Simulation summary

Q: What does SCAN give for PdSe (palladium selenide) [No. 225] (remark: doubtful: it includes the strain energy of another functional's geometry)?
A: The ΔE relative to P42/m is 158.3 meV per atom.